Computed values

Calculations on the insertion reaction Ti(CH3)Cl3 + SiCl2 → Ti(SiCl2CH3)Cl3 in the gas phase with ωB97X-D3(BJ) yield a length of the reacting Ti–C bond in the first reactant of 2.01 Å, a Mayer bond order (MBO) of the reactive Ti–C bond in the first reactant of 1.20 and a q(Ti) (Hirshfeld, reactant 1) of 0.45 e.